We ran GFN1-xTB (tight binding) on WSSe (P-3m1) (P-3m1-type order, 10% pairs of dissimilar atoms) and found that its energy relative to the P3m1 order is 15.40 meV/atom.